First-principles data

## Ba3Er2Cu2PtO10(100) surface in C2/m, ErO2-terminated, with O beneath, from the bulk band edges
r²SCAN results
remark: 4f levels left out
electron affinity (EA): 2.04 eV

## hexagonal lanthanum oxide in P-3m1, lanthanum-site silicon complexed with interstitial oxygen
HSE results
remark: the host may rearrange around Si_La–O_i(-3)
(3-/-) transition level above the valence band: 4.89 eV
(3-/-) transition level below the conduction band: 0.42 eV